formula, system, functional, remark, result
(-111)-oriented monoclinic HfO2 after surface hydroxylation (2.3 × 10¹⁴ terminal and 2.3 × 10¹⁴ bridging OH groups/cm²), "O atom (in Cl2HHfO; bonded to H and Hf, and to Hf of the surface) of the adsorbed product of the step O-HfCl3* + H2O → O-HfCl2(OH)* + HCl (earlier: HfCl4 binds at O-H and loses Cl as HCl), surface coverage 0.76 nm⁻²", r²SCAN+rVV10, the product may have lower forms, internuclear distance of the oxygen-hydrogen bond 0.97 angstrom; internuclear distance of the oxygen-hafnium bond 2.08 angstrom; O(adsorbate)-Hf(surface) bond distance 2.18 angstrom; height z (z = 0 at the top heavy atom of the adsorbate-free surface) 0.5 angstrom
α-cristobalite SiO2 (101) with silanol number αOH = 4.9 nm⁻² (single silanols), "surface O atom (bonded to H and Si, and to Hf of the adsorbate; level with the adsorbate-free surface's top heavy atom) beside the adsorbed product of the step O-Hf(OMe)3* + H2O → O-Hf(OH)(OMe)2* + MeOH (earlier: Hf(OMe)4 monomer binds at O-H and loses OMe as MeOH), surface coverage 0.61 nm⁻²", r²SCAN+rVV10, the product may have lower forms, internuclear distance of the oxygen-hydrogen bond 0.97 angstrom; internuclear distance of the oxygen-silicon bond 1.66 angstrom; d(O–Hf_ads) 2.35 angstrom
clean Cu(111) surface, "O atom (bonded to H and C) of intact adsorbed EtCOOH, surface coverage 1.14 nm⁻²", r²SCAN+rVV10, -, internuclear distance of the oxygen-hydrogen bond 0.99 angstrom; internuclear distance of the oxygen-carbon bond 1.32 angstrom; height z (z = 0 at the top heavy atom of the adsorbate-free surface) 3.0 angstrom
clean TiN(100), "O atom (bonded to H and C, and to Ti of the surface; donating an H bond to N) of intact adsorbed BuOH, surface coverage 0.86 nm⁻²", r²SCAN+rVV10, -, internuclear distance of the oxygen-hydrogen bond 0.97 angstrom; internuclear distance of the oxygen-carbon bond 1.44 angstrom; O(adsorbate)-Ti(surface) bond distance 2.28 angstrom; donated H-bond length (H···N) 2.23 angstrom; height z (z = 0 at the top heavy atom of the adsorbate-free surface) 2.2 angstrom
Ru(0001)-(2×2) with 0.25 ML of O in hcp sites, "surface O atom (bonded to H and 2 Ru; donating an H bond to O; 0.5 Å above the adsorbate-free surface's top heavy atom) beside reacted MeSO3H (split into CH3O3S (on Ru) and H (on O)), surface coverage 0.99 nm⁻²", r²SCAN+rVV10, other products may be lower, internuclear distance of the oxygen-hydrogen bond 0.97 angstrom; shortest O-Ru bond distance 2.11 angstrom; largest bonded O–Ru distance 2.14 angstrom; donated H-bond length (H···O) 1.89 angstrom
a-InGaZnO4 with OH coverage of 6.9 nm⁻², "surface O atom (bonded to H, Zn and Ga; donating an H bond to F; 0.5 Å below the adsorbate-free surface's top heavy atom) beside reacted HF (split into F (on Ga) and H (on O)), surface coverage 0.86 nm⁻²", r²SCAN+rVV10, "one small patch, and a learned potential made the glass; the surface is metastable, as it has a lower form; other products may be lower", internuclear distance of the oxygen-hydrogen bond 0.98 angstrom; internuclear distance of the oxygen-zinc bond 1.91 angstrom; internuclear distance of the oxygen-gallium bond 1.94 angstrom; donated H-bond length (H···F) 1.82 angstrom
amorphous Al2O3 with 7.2 F atoms/nm², "surface O atom (bonded to H and 2 Al; donating an H bond to F; 2.0 Å below the adsorbate-free surface's top heavy atom) beside reacted HF (split into F (on Al) and H (on O)), surface coverage 0.90 nm⁻²", r²SCAN+rVV10, "one small patch, and a learned potential made the glass; the surface is metastable, as it has a lower form; other products may be lower", internuclear distance of the oxygen-hydrogen bond 0.98 angstrom; internuclear distance of the oxygen-aluminum bond 1.84 angstrom; donated H-bond length (H···F) 1.67 angstrom
clean (001) face of TiSi2 in the C54 structure, "O atom (bonded to H and C, and to Ti of the surface) of intact adsorbed hexafluoroacetylacetone (enol), surface coverage 0.64 nm⁻²", r²SCAN+rVV10, "the thin slab distorts; the surface is metastable, as it has a lower form", internuclear distance of the oxygen-hydrogen bond 0.97 angstrom; internuclear distance of the oxygen-carbon bond 1.47 angstrom; O(adsorbate)-Ti(surface) bond distance 2.22 angstrom; height z (z = 0 at the top heavy atom of the adsorbate-free surface) 2.0 angstrom
unpassivated germanium (100) in the p(2×2) tilted-dimer structure, "O atom (bonded to H and C) of intact adsorbed HCOOH, surface coverage 0.78 nm⁻²", r²SCAN+rVV10, -, internuclear distance of the oxygen-hydrogen bond 1.01 angstrom; internuclear distance of the oxygen-carbon bond 1.29 angstrom; height z (z = 0 at the top heavy atom of the adsorbate-free surface) 2.0 angstrom
pristine NiSi(010) in the Pnma setting with b as the smallest lattice parameter, "O atom (bonded to H and C, and to Ni of the surface) of intact adsorbed CF3COOH, surface coverage 0.89 nm⁻²", r²SCAN+rVV10, "the thin slab distorts; the surface is metastable, as it has a lower form; at best metastable, as a reacted form is lower", internuclear distance of the oxygen-hydrogen bond 0.97 angstrom; internuclear distance of the oxygen-carbon bond 1.45 angstrom; O(adsorbate)-Ni(surface) bond distance 2.12 angstrom; height z (z = 0 at the top heavy atom of the adsorbate-free surface) 1.9 angstrom
"TaN(100) (cubic, clean, distorted)", "O atom (bonded to H and C, and to Ta of the surface; donating an H bond to O) of intact adsorbed hexafluoroacetylacetone (enol), surface coverage 0.65 nm⁻²", r²SCAN+rVV10, "the thin slab distorts; the surface is metastable, as it has a lower form", internuclear distance of the oxygen-hydrogen bond 0.98 angstrom; internuclear distance of the oxygen-carbon bond 1.49 angstrom; O(adsorbate)-Ta(surface) bond distance 2.28 angstrom; donated H-bond length (H···O) 1.97 angstrom; height z (z = 0 at the top heavy atom of the adsorbate-free surface) 1.5 angstrom
unpassivated silicon (100) in the p(2×2) tilted-dimer structure, "O atom (bonded to H and C) of intact adsorbed EtCOOH, surface coverage 0.85 nm⁻²", r²SCAN+rVV10, -, internuclear distance of the oxygen-hydrogen bond 0.97 angstrom; internuclear distance of the oxygen-carbon bond 1.39 angstrom; height z (z = 0 at the top heavy atom of the adsorbate-free surface) 2.1 angstrom
"ZrO2(-111) (monoclinic, hydroxylated, bridging OH at 4.5 nm⁻²)", "O atom (bonded to H and C, and to Zr of the surface; donating an H bond to O) of intact adsorbed EtOH, surface coverage 0.75 nm⁻²", r²SCAN+rVV10, a bond of the surface opens, internuclear distance of the oxygen-hydrogen bond 1.05 angstrom; internuclear distance of the oxygen-carbon bond 1.44 angstrom; O(adsorbate)-Zr(surface) bond distance 2.23 angstrom; donated H-bond length (H···O) 1.47 angstrom; height z (z = 0 at the top heavy atom of the adsorbate-free surface) 0.5 angstrom
"H/Si0.5Ge0.5(100)-(2×1) with two H per dimer, one on each atom", "O atom (in CH3O2; bonded to H and C) of reacted HCOOH (turned into CH3O2 (with H from the slab, on Si)), surface coverage 0.82 nm⁻²", r²SCAN+rVV10, one random arrangement of the alloy; other products may be lower, internuclear distance of the oxygen-hydrogen bond 0.96 angstrom; internuclear distance of the oxygen-carbon bond 1.40 angstrom; height z (z = 0 at the top heavy atom of the adsorbate-free surface) 2.0 angstrom
bare bixbyite Y2O3(111), "surface O atom (bonded to H and 3 Y; 0.2 Å above the adsorbate-free surface's top heavy atom) beside reacted acetic acid (split into C2H3O2 (on Y) and H (on O)), coverage 0.52 per nm²", r²SCAN+rVV10, other products may be lower, internuclear distance of the oxygen-hydrogen bond 0.96 angstrom; shortest O-Y bond distance 2.41 angstrom; largest bonded O–Y distance 2.44 angstrom
"amorphous Si2N2O with 1.7 NH2, 3.4 OH and 3.4 NH per nm²", surface O atom (bonded to H and Si; 1.0 Å below the surface's top heavy atom; one of 3 alike), r²SCAN+rVV10, "one small patch, and a learned potential made the glass; the surface is metastable, as it has a lower form", internuclear distance of the oxygen-hydrogen bond 0.96 angstrom; internuclear distance of the oxygen-silicon bond 1.64 angstrom
clean NiAl(110), "O atom (bonded to H and O, and to Al of the surface) of intact adsorbed H2O2, surface coverage 1.08 nm⁻²", r²SCAN+rVV10, "at best metastable, as a reacted form is lower", internuclear distance of the oxygen-hydrogen bond 0.98 angstrom; O–O bond length 1.48 angstrom; O(adsorbate)-Al(surface) bond distance 2.02 angstrom; height z (z = 0 at the top heavy atom of the adsorbate-free surface) 2.1 angstrom
"hydroxylated wurtzite ZnO(0001), with 5.6 bridging OH per nm²", "surface O atom (bonded to H and 2 Zn; accepting an H bond from O; 0.2 Å above the adsorbate-free surface's top heavy atom) beside the adsorbed product of the step O-H* + GaMe3 → O-GaMe2* + CH4, coverage 0.92 per nm²", r²SCAN+rVV10, the slab has an unscreened polarization field; the product may have lower forms, internuclear distance of the oxygen-hydrogen bond 0.96 angstrom; shortest O-Zn bond distance 2.06 angstrom; largest bonded O–Zn distance 2.07 angstrom; H···A hydrogen-bond length (accepted from O) 2.19 angstrom
clean Si-Co-Si trilayer-terminated CoSi2(111), "O atom (bonded to H and C, and to Si of the surface) of intact adsorbed EtOH, surface coverage 0.91 nm⁻²", r²SCAN+rVV10, -, internuclear distance of the oxygen-hydrogen bond 0.97 angstrom; internuclear distance of the oxygen-carbon bond 1.48 angstrom; O(adsorbate)-Si(surface) bond distance 1.88 angstrom; height z (z = 0 at the top heavy atom of the adsorbate-free surface) 1.8 angstrom